Computed values

With TASK on r2SCAN geometries, we obtain for the (111) intrinsic stacking fault in gallium phosphide (GaP) (F-43m) (under 2% compressive biaxial strain in the plane, repeated every 44 Å) (remark: not checked against measurements; a shift away from the gap comes only from the repetition) a calculated band gap narrowing of -0.005 eV, a valence band edge relative to the perfect crystal's of 0.019 eV and a conduction band edge relative to the perfect crystal's of 0.024 eV.